Calculated properties

When O2 adsorbed on GaN(0001), with three F for every four top Ga atoms (coverage 0.95 per nm², intact) is calculated with r2SCAN+rVV10 (remark: the slab has an unscreened polarization field), the closest-contact distance between adsorbate O and surface Ga atoms not bonded to each other is 2.59 Å and the largest change in O–O bond distance upon adsorption is 0.000 Å.